Simulation summary

We ran LAK on r²SCAN geometries on a Ga atom (bonded to 4 O; 3.45 Å from the defect) at interstitial H (charge +1; as a hydroxyl; nearest metals Ga at 2.4 Å, Zn at 2.4 Å, Zn at 2.6 Å, Zn at 2.9 Å and Zn at 3.2 Å) in a-InGaZnO$_4$ cooled at a rate of 270 × 10¹² K/s (remark: such values missed their lab check; a learned potential made the glass) and found that its gallium-71 quadrupolar coupling C_Q is 16.1 MHz.